Simulation summary

TaPtGe (P2<sub>1</sub>/m, no. 11)
functional: vdW-DF-cx
atomic volume: 16.3 Å³/atom

V<sub>2</sub>Ag<sub>3</sub>Au<sub>5</sub> (Amm2, no. 38)
functional: GGA-PBEsol
remark: doubtful
bulk modulus B<sub>0</sub>: 151 GPa

KHgInBr<sub>6</sub> (P312, no. 149)
functional: r²SCAN
static k value: 8.9

BeCd<sub>3</sub>Se<sub>4</sub> (P-43m, no. 215)
functional: PBEsol+D3(BJ)
atomic volume: 24.1 Å³/atom